molybdenum [Im-3m, no. 229], ordered alloy with Sb substituting for 1 of 16 Mo atoms, Mo15Sb (Pm-3m), neutral cell, [100] uniaxial tension with lateral and shear stresses relaxed by r2SCAN => distance between the Mo-Mo neighbours that the load stretches most (at 12.5% tensile strain) 3.706 Å, distance between the Mo-Mo neighbours that the load stretches most (at 13.7% tensile strain) 3.759 Å, distance between the Mo-Mo neighbours that the load stretches most (at 15% tensile strain) 3.817 Å, distance between the Mo-Mo neighbours that the load stretches most (at 17.5% tensile strain) 3.898 Å